Computed values

ZrTi₅Pt₄Ni₂ in Pm; PBEsol; mean distance from Ti to its 11 nearest neighbours: 2.814 Å; mean distance from Zr to its 11 nearest neighbours: 2.893 Å